First-principles data

Within r²SCAN+rVV10, aminated monoclinic HfO2(001), with 3.8 bridging NH2 and 3.8 bridging OH per nm², after replacing 3.8 NH2 per nm² by Cl (1.05 nm² cell) (remark: from a provisional projection; the starting surface has a lower form) is found to have a mean Cl-Hf ICOHP for added chlorine bonded to 1 Hf of -4.55 eV and an average Cl–Hf ICOBI of added Cl atoms coordinated to 1 Hf of 0.71.